Simulation summary

Task: estimate the r2SCAN+U+rVV10 shifted to the HSE06 gap result for Cr₂O₅ (P1̄, triclinic).
Answer: theoretical onset above band gap 0.00 eV, onset of direct absorption at 10 per μm 2.63 eV, direct absorption at 589 nm 0.00 per μm and efficiency of an ideal solar cell 0.5 μm thick by direct absorption 14.3 %

Task: estimate the r2SCAN+rVV10 shifted to the HSE06 gap result for AgCd₂GaTe₄ (I4̄2m, tetragonal).
Answer: theoretical onset above band gap 0.10 eV, onset of direct absorption at 10 per μm 2.46 eV, direct absorption at 589 nm 5.6 per μm and efficiency of an ideal solar cell 0.5 μm thick by direct absorption 29.6 %

Task: estimate the r2SCAN shifted to the HSE06 gap result for Fr2Rb3AtO6 (C2/m).
Answer: theoretical onset above band gap 0.50 eV, onset of direct absorption at 10 per μm 3.46 eV, direct absorption at 589 nm 0.00 per μm and efficiency of an ideal solar cell 0.5 μm thick by direct absorption 5.4 %

Task: estimate the r2SCAN+U shifted to the HSE06 gap result for Y₄MgV₃O₁₂ (P1̄, triclinic).
Answer: theoretical onset above band gap 0.09 eV, onset of direct absorption at 10 per μm 2.86 eV, direct absorption at 589 nm 3.5 per μm and efficiency of an ideal solar cell 0.5 μm thick by direct absorption 15.9 %

Q: What does r2SCAN+rVV10 shifted to the HSE06 gap give for Cs₅GeP₃ (Pnma, orthorhombic)?
A: The theoretical onset above band gap is 0.25 eV, the onset of direct absorption at 10 per μm is 2.27 eV, the direct absorption at 589 nm is 5.7 per μm and the efficiency of an ideal solar cell 0.5 μm thick by direct absorption is 22.9 %.

Task: estimate the r2SCAN+rVV10 shifted to the HSE06 gap result for Rb₂NaInP₂ (Ibam, orthorhombic).
Answer: theoretical onset above band gap 0.19 eV, onset of direct absorption at 10 per μm 2.57 eV, direct absorption at 589 nm 2.1 per μm and efficiency of an ideal solar cell 0.5 μm thick by direct absorption 21.3 %

Q: What does r2SCAN+rVV10 shifted to the HSE06 gap give for Ga2TeSeS (Cc)?
A: The theoretical onset above band gap is 0.14 eV, the onset of direct absorption at 10 per μm is 2.50 eV, the direct absorption at 589 nm is 6.4 per μm and the efficiency of an ideal solar cell 0.5 μm thick by direct absorption is 27.0 %.

Task: estimate the r2SCAN shifted to the HSE06 gap result for ScVIr₂Sb₂ (Pmn2₁, orthorhombic).
Answer: theoretical onset above band gap 0.83 eV, onset of direct absorption at 10 per μm 2.01 eV, direct absorption at 589 nm 20 per μm and efficiency of an ideal solar cell 0.5 μm thick by direct absorption 12.8 %

Q: What does r2SCAN+rVV10 shifted to the HSE06 gap give for C₂₆H₃₂Cl₄N₄O₂Pt (P1̄, triclinic)?
A: The theoretical onset above band gap is 0.51 eV, the onset of direct absorption at 10 per μm is 3.86 eV, the direct absorption at 589 nm is 0.00 per μm and the efficiency of an ideal solar cell 0.5 μm thick by direct absorption is 2.4 %.

Q: What does r2SCAN shifted to the HSE06 gap + SOC give for YPaN₂Te (I4mm, tetragonal)?
A: The theoretical onset above band gap is 0.35 eV, the onset of direct absorption at 10 per μm is 2.30 eV, the direct absorption at 589 nm is 6.1 per μm and the efficiency of an ideal solar cell 0.5 μm thick by direct absorption is 18.5 %.

Task: estimate the r2SCAN+U+rVV10 shifted to the HSE06 gap result for Tl₃WBr₂Cl₆ (P1̄, triclinic).
Answer: theoretical onset above band gap 0.22 eV, onset of direct absorption at 10 per μm 2.10 eV, direct absorption at 589 nm 10 per μm and efficiency of an ideal solar cell 0.5 μm thick by direct absorption 24.9 %

Q: What does r2SCAN shifted to the HSE06 gap give for MgPa₂S₅ (Pbam, orthorhombic)?
A: The theoretical onset above band gap is 0.00 eV, the onset of direct absorption at 10 per μm is 0.87 eV, the direct absorption at 589 nm is 12 per μm and the efficiency of an ideal solar cell 0.5 μm thick by direct absorption is 21.9 %.

Q: What does r2SCAN+rVV10 shifted to the HSE06 gap give for PdPuI₆ (C2/m, monoclinic)?
A: The theoretical onset above band gap is 0.06 eV, the onset of direct absorption at 10 per μm is 0.98 eV, the direct absorption at 589 nm is 21 per μm and the efficiency of an ideal solar cell 0.5 μm thick by direct absorption is 24.2 %.

Q: What does r2SCAN+rVV10 shifted to the HSE06 gap give for C₂₀H₈S₂ (P2₁/c, monoclinic)?
A: The theoretical onset above band gap is 0.00 eV, the onset of direct absorption at 10 per μm is 2.44 eV, the direct absorption at 589 nm is 0.00 per μm and the efficiency of an ideal solar cell 0.5 μm thick by direct absorption is 13.7 %.

Task: estimate the r2SCAN+rVV10 shifted to the HSE06 gap result for C₁₂H₇NO₃ (P1̄, triclinic).
Answer: theoretical onset above band gap 0.09 eV, onset of direct absorption at 10 per μm 3.10 eV, direct absorption at 589 nm 0.00 per μm and efficiency of an ideal solar cell 0.5 μm thick by direct absorption 4.9 %

Q: What does r2SCAN shifted to the HSE06 gap give for Sr₂PdO₃ (Immm, orthorhombic)?
A: The theoretical onset above band gap is 1.43 eV, the onset of direct absorption at 10 per μm is 3.56 eV, the direct absorption at 589 nm is 0.00 per μm and the efficiency of an ideal solar cell 0.5 μm thick by direct absorption is 2.1 %.

Task: estimate the r2SCAN+rVV10 shifted to the HSE06 gap result for AgBr₇ (P1̄, triclinic).
Answer: theoretical onset above band gap 0.29 eV, onset of direct absorption at 10 per μm 2.52 eV, direct absorption at 589 nm 0.00 per μm and efficiency of an ideal solar cell 0.5 μm thick by direct absorption 13.4 %

Task: estimate the r2SCAN shifted to the HSE06 gap result for Na₃Pu₂TiS₆ (C2/m, monoclinic).
Answer: theoretical onset above band gap 0.27 eV, onset of direct absorption at 10 per μm 1.82 eV, direct absorption at 589 nm 22 per μm and efficiency of an ideal solar cell 0.5 μm thick by direct absorption 23.8 %

Task: estimate the r2SCAN shifted to the HSE06 gap result for La₅Ta₂O₁₂ (C2/m, monoclinic).
Answer: theoretical onset above band gap 0.02 eV, onset of direct absorption at 10 per μm 1.69 eV, direct absorption at 589 nm 0.11 per μm and efficiency of an ideal solar cell 0.5 μm thick by direct absorption 14.4 %

Q: What does r2SCAN shifted to the HSE06 gap give for SmTbCF₂ (P3m1, trigonal) (remark: 4f levels left out)?
A: The theoretical onset above band gap is 0.12 eV, the onset of direct absorption at 10 per μm is 2.04 eV, the direct absorption at 589 nm is 12 per μm and the efficiency of an ideal solar cell 0.5 μm thick by direct absorption is 23.4 %.

Task: estimate the r2SCAN+rVV10 shifted to the HSE06 gap result for MgTe (P63/mmc).
Answer: theoretical onset above band gap 1.28 eV, onset of direct absorption at 10 per μm 3.07 eV, direct absorption at 589 nm 0.00 per μm and efficiency of an ideal solar cell 0.5 μm thick by direct absorption 4.5 %

Q: What does r2SCAN shifted to the HSE06 gap give for α-HC(NH₂)₂SnI₃ (Amm2, orthorhombic)?
A: The theoretical onset above band gap is 0.15 eV, the onset of direct absorption at 10 per μm is 1.94 eV, the direct absorption at 589 nm is 15 per μm and the efficiency of an ideal solar cell 0.5 μm thick by direct absorption is 28.6 %.

Task: estimate the r2SCAN+U shifted to the HSE06 gap result for Al₂CrO₅ (Cmcm, orthorhombic).
Answer: theoretical onset above band gap 0.11 eV, onset of direct absorption at 10 per μm 2.72 eV, direct absorption at 589 nm 0.00 per μm and efficiency of an ideal solar cell 0.5 μm thick by direct absorption 8.4 %

Q: What does r2SCAN+rVV10 shifted to the HSE06 gap give for Au₂In₂SeS₃ (C2, monoclinic)?
A: The theoretical onset above band gap is 0.16 eV, the onset of direct absorption at 10 per μm is 2.48 eV, the direct absorption at 589 nm is 5.1 per μm and the efficiency of an ideal solar cell 0.5 μm thick by direct absorption is 24.4 %.

Q: What does r2SCAN+rVV10 shifted to the HSE06 gap give for Na₅AuSe₁₂ (P2₁, monoclinic)?
A: The theoretical onset above band gap is 0.11 eV, the onset of direct absorption at 10 per μm is 1.72 eV, the direct absorption at 589 nm is 24 per μm and the efficiency of an ideal solar cell 0.5 μm thick by direct absorption is 27.4 %.

Task: estimate the r2SCAN shifted to the HSE06 gap result for AgGaO₂ (R3m, rhombohedral).
Answer: theoretical onset above band gap 0.81 eV, onset of direct absorption at 10 per μm 3.67 eV, direct absorption at 589 nm 0.00 per μm and efficiency of an ideal solar cell 0.5 μm thick by direct absorption 6.3 %

Q: What does r2SCAN shifted to the HSE06 gap give for AgBi₃S₅ (C2/m, monoclinic)?
A: The theoretical onset above band gap is 0.57 eV, the onset of direct absorption at 10 per μm is 2.17 eV, the direct absorption at 589 nm is 8.3 per μm and the efficiency of an ideal solar cell 0.5 μm thick by direct absorption is 22.6 %.

Q: What does r2SCAN+rVV10 shifted to the HSE06 gap give for Mo₂SBr₂ (Cmcm, orthorhombic)?
A: The theoretical onset above band gap is 0.00 eV, the onset of direct absorption at 10 per μm is 2.55 eV, the direct absorption at 589 nm is 6.9 per μm and the efficiency of an ideal solar cell 0.5 μm thick by direct absorption is 26.4 %.

Task: estimate the r2SCAN+U shifted to the HSE06 gap result for LiCr2TiO6 (P1).
Answer: theoretical onset above band gap 0.18 eV, onset of direct absorption at 10 per μm 2.11 eV and efficiency of an ideal solar cell 0.5 μm thick by direct absorption 18.7 %

Q: What does r2SCAN shifted to the HSE06 gap give for Ca₂ZrS₄ (Pbam, orthorhombic)?
A: The theoretical onset above band gap is 0.41 eV, the onset of direct absorption at 10 per μm is 3.01 eV, the direct absorption at 589 nm is 0.00 per μm and the efficiency of an ideal solar cell 0.5 μm thick by direct absorption is 10.8 %.

Task: estimate the r2SCAN+rVV10 shifted to the HSE06 gap result for FrRuCl6 (R-3m).
Answer: theoretical onset above band gap 0.30 eV, onset of direct absorption at 10 per μm 2.05 eV, direct absorption at 589 nm 14 per μm and efficiency of an ideal solar cell 0.5 μm thick by direct absorption 22.7 %

Task: estimate the r2SCAN+U shifted to the HSE06 gap result for InWOF2 (P4/mmm).
Answer: theoretical onset above band gap 1.50 eV, onset of direct absorption at 10 per μm 2.61 eV, direct absorption at 589 nm 2.7 per μm and efficiency of an ideal solar cell 0.5 μm thick by direct absorption 2.0 %